{"compound": "YCu3O4", "space_group": "Pm-3n", "method": "GGA-PBE", "calculated density [g/cm^3]": 6.33, "formation energy ΔE_cp relative to the most competing phases [meV per atom]": 64, "cohesive energy (E_coh) [eV/atom]": 4.82, "DOS at the Fermi level [per eV per atom]": 0.46}
{"compound": "K4SnTe4", "space_group": "P-421c", "method": "GGA-PBE", "calculated density [g/cm^3]": 3.27, "formation energy ΔE_cp relative to the most competing phases [meV per atom]": 3, "cohesive energy (E_coh) [eV/atom]": 2.65}
{"compound": "alpha-PbO2-type SnO2", "space_group": "No. 60", "method": "r²SCAN", "calculated density [g/cm^3]": 7.03, "cohesive energy (E_coh) [eV/atom]": 4.83, "expt.": "SnO2 (P42/mnm): cohesive energy 1381.1 kJ/mol (atomisation enthalpy at 298 K); SnO2 (cassiterite, P42/mnm): density 7 g/cm³ (synthetic)"}
{"compound": "LaMoO3", "space_group": "R-3c", "method": "r²SCAN", "calculated density [g/cm^3]": 7.16, "formation energy ΔE_cp relative to the most competing phases [meV per atom]": 98, "cohesive energy (E_coh) [eV/atom]": 6.40}
{"compound": "cubic CsScO2", "space_group": "No. 227", "method": "r²SCAN", "calculated density [g/cm^3]": 3.81, "formation energy ΔE_cp relative to the most competing phases [meV per atom]": 32, "cohesive energy (E_coh) [eV/atom]": 5.45}
{"compound": "tetragonal Ac2Pt2Sn", "space_group": "No. 127", "method": "GGA-PBE", "calculated density [g/cm^3]": 11.75, "formation energy ΔE_cp relative to the most competing phases [meV per atom]": 19, "cohesive energy (E_coh) [eV/atom]": 5.35, "DOS at the Fermi level [per eV per atom]": 0.47}
{"compound": "cubic ScFe2", "space_group": "No. 227", "method": "GGA-PBE", "calculated density [g/cm^3]": 6.18, "formation energy ΔE_cp relative to the most competing phases [meV per atom]": -115, "cohesive energy (E_coh) [eV/atom]": 4.93, "DOS at the Fermi level [per eV per atom]": 0.78}
{"compound": "V2O3F", "space_group": "Pc", "method": "r²SCAN+U", "calculated density [g/cm^3]": 4.86, "expt.": "V2O3F (rutile, P42/mnm): density 4.57 g/cm³ (X-ray density, X-ray cell)"}
{"compound": "Pu2C3-type Ce2C3", "method": "r²SCAN", "calculated density [g/cm^3]": 7.08, "formation energy ΔE_cp relative to the most competing phases [meV per atom]": -51, "cohesive energy (E_coh) [eV/atom]": 6.53, "DOS at the Fermi level [per eV per atom]": 0.70, "expt.": "density 6.9 g/cm³ (cubic, 298 K)"}
{"compound": "Ag2FeGeSe4", "space_group": "Pc", "method": "r²SCAN", "calculated density [g/cm^3]": 5.51, "formation energy ΔE_cp relative to the most competing phases [meV per atom]": 9, "cohesive energy (E_coh) [eV/atom]": 3.33}
{"compound": "C14 HfAl2", "method": "r²SCAN", "calculated density [g/cm^3]": 7.53, "formation energy ΔE_cp relative to the most competing phases [meV per atom]": -50, "cohesive energy (E_coh) [eV/atom]": 5.03, "DOS at the Fermi level [per eV per atom]": 0.28, "expt.": "density 7.532 g/cm³ (X-ray)"}
{"compound": "monoclinic V3F8", "space_group": "No. 12", "method": "r²SCAN+U", "calculated density [g/cm^3]": 3.58, "formation energy ΔE_cp relative to the most competing phases [meV per atom]": 25}
{"compound": "orthorhombic CaIrZn4", "space_group": "No. 63", "system": "no spin", "method": "r²SCAN", "calculated density [g/cm^3]": 7.60, "cohesive energy (E_coh) [eV/atom]": 2.79, "DOS at the Fermi level [per eV per atom]": 0.482}
{"compound": "monoclinic RbKBa2F6", "space_group": "No. 11", "method": "r²SCAN", "calculated density [g/cm^3]": 4.18, "cohesive energy (E_coh) [eV/atom]": 4.72}
{"compound": "tetragonal MnCrO4", "space_group": "No. 88", "method": "r²SCAN+U", "calculated density [g/cm^3]": 5.05, "formation energy ΔE_cp relative to the most competing phases [meV per atom]": 14}
{"compound": "trigonal TiSbTe2", "space_group": "No. 164", "method": "r²SCAN+rVV10", "calculated density [g/cm^3]": 6.10, "formation energy ΔE_cp relative to the most competing phases [meV per atom]": 30, "cohesive energy (E_coh) [eV/atom]": 3.77, "DOS at the Fermi level [per eV per atom]": 0.42}